DFT results

Task: estimate the HSE06 (partly with r2SCAN force constants) + T-matrix and Boltzmann transport result for As on the O site in rhombohedral ZnInGaO4 (zinc indium gallium oxide) (space group R3m) (ordered structure, O site coordinated by 1 Ga and 3 Zn, neutral charge state, 1 unpaired electron, defect concentration 1×10²⁰ cm⁻³, directionally averaged) (remark: the same calculation in r2SCAN missed its lab check; leaves out scattering by the defect's spin or reorientation; the real, disordered material conducts heat much less well; probably a little high, from the phonon mesh).
Answer: lattice thermal conductivity suppression (1 − κ_L/κ_L,0) at 300 K 44 % and additional thermal resistivity at 300 K 31 m K/kW